DFT results

| compound | symmetry | method | result |
|---|---|---|---|
| MoUBaO6 | C2/c | r2SCAN+U | valence-band separation E_v1 − E_v2 within the VBM spin channel 0.00 eV |
| Cr2PdTl2S6 | C2/m | r2SCAN | valence-band separation E_v1 − E_v2 within the VBM spin channel 0.15 eV |
| OsCoBaO6 | P312 | r2SCAN+U | valence-band separation E_v1 − E_v2 within the VBM spin channel 0.63 eV |
| Mn3Fr2Cl8 | C2/m | r2SCAN+U+rVV10 | valence-band separation E_v1 − E_v2 within the VBM spin channel 0.08 eV |
| RbMn4(PO4)3 | Pnnm | r2SCAN+U | valence-band separation E_v1 − E_v2 within the VBM spin channel 0.00 eV |
| manganese tetrathiomolybdate | P-6m2 | r2SCAN+rVV10 | valence-band separation E_v1 − E_v2 within the VBM spin channel 0.09 eV |
| VNbO4 | Cmm2 | r2SCAN+U | valence-band separation E_v1 − E_v2 within the VBM spin channel 0.25 eV |
| Ag2V2O7 | C2/m | r2SCAN | valence-band separation E_v1 − E_v2 within the VBM spin channel 0.16 eV |
| Ba2GaTiSe5 | Cmc21 | r2SCAN+rVV10 | valence-band separation E_v1 − E_v2 within the VBM spin channel 1.07 eV |
| In2CeNaCl6 | C2/m | r2SCAN+U | valence-band separation E_v1 − E_v2 within the VBM spin channel 1.00 eV; absolute VBM↑–VBM↓ separation 1.01 eV |
| CuBaPo2O7 | Ama2 | r2SCAN | valence-band separation E_v1 − E_v2 within the VBM spin channel 0.00 eV |
| CsRbTcF6 | P-31c | r2SCAN | valence-band separation E_v1 − E_v2 within the VBM spin channel 0.00 eV; absolute VBM↑–VBM↓ separation 2.76 eV |
| C7H5MnNO5 | P2_1/c | r2SCAN+rVV10 | valence-band separation E_v1 − E_v2 within the VBM spin channel 0.00 eV |
| N3H12FeP2O6F4 | P2_1/m | r2SCAN+U+rVV10 | valence-band separation E_v1 − E_v2 within the VBM spin channel 0.00 eV |
| Ga2AmSe4 | Cccm | r2SCAN+rVV10 | valence-band separation E_v1 − E_v2 within the VBM spin channel 0.00 eV |
| ZrNiLi2O4 | I-4m2 | r2SCAN+U | valence-band separation E_v1 − E_v2 within the VBM spin channel 0.09 eV |
| PuCs4S4 | I-42m | r2SCAN+rVV10 | valence-band separation E_v1 − E_v2 within the VBM spin channel 0.00 eV |
| NpOBr4 | I4/m | r2SCAN+rVV10 | valence-band separation E_v1 − E_v2 within the VBM spin channel 0.09 eV |
| VPaKO4 | Imma | r2SCAN+U | valence-band separation E_v1 − E_v2 within the VBM spin channel 0.03 eV |
| Nd3CoGaS7 | P63 | r2SCAN | valence-band separation E_v1 − E_v2 within the VBM spin channel 0.01 eV |
| EuBaCl2F2 | P4mm | r2SCAN | valence-band separation E_v1 − E_v2 within the VBM spin channel 0.00 eV |
| NiMgF5 | C2/c | r2SCAN+U | valence-band separation E_v1 − E_v2 within the VBM spin channel 0.33 eV |
| SnCrSbO6 | P4_2nm | r2SCAN+U | valence-band separation E_v1 − E_v2 within the VBM spin channel 0.00 eV |
| MnO(OH) | Pnma | r2SCAN+U | valence-band separation E_v1 − E_v2 within the VBM spin channel 0.00 eV |